{"compound": "amorphous oxide of In and Zn in the atomic ratio 1:2", "system": "Zn atom (bonded to 4 O at 1.94 to 2.05 Å), defect-free, quenched sample 4", "method": "HSE06 on r2SCAN geometries", "remark": "such values missed their lab check; a learned potential made the glass", "⁶⁷Zn C_Q [MHz]": 13.4}